compound, space group, functional, "absorption cross section per particle volume (C_abs/V) for a small sphere immersed in water, 400 to 700 nm [μm²/μm³]", "absorption cross section per particle volume (C_abs/V) for a small sphere immersed in water, 700 to 1350 nm [μm²/μm³]"
tetragonal HfAu4, I4/m, r2SCAN meta-GGA, 13, 3.2
tetragonal Sr2Ir4Sn3Ge, P-4m2, r2SCAN meta-GGA, 24, 5.3
hexagonal Zr3RuAl3Si2, P-62m, r2SCAN meta-GGA, 10, 4.6
monoclinic AuIn8Bi2, C2/m, r2SCAN meta-GGA, 9.7, 2.3
Ni5CuZn6, Cmmm, r2SCAN meta-GGA, 26, 5.4
orthorhombic Nb12PtGa3, Pmmm, r2SCAN meta-GGA, 11, 3.7
cubic HfZn, Pm-3m, r2SCAN meta-GGA, 13, 3.8
monoclinic Pt2Cu3Zn8, C2/m, r2SCAN meta-GGA, 21, 3.2
V4CuAuC2, P-6m2, r2SCAN meta-GGA, 14, 4.3
orthorhombic ZnPtRh2O6, Cmmm, r2SCAN meta-GGA, 8.9, 11
Y2Ir4CuSi3, P-4m2, r2SCAN meta-GGA, 15, 5.2
Mg3Ag, P63/mmc, r2SCAN meta-GGA, 8.7, 2.4
orthorhombic BaMg2Zn6, Immm, r2SCAN meta-GGA, 14, 4.4
cubic NiHg4, Im-3m, r2SCAN meta-GGA, 17, 3.5
orthorhombic EuAuIn4, Cmcm, r2SCAN meta-GGA, 13, 3.4
Y2CuZn3Ga4, P-4m2, r2SCAN meta-GGA, 14, 5.5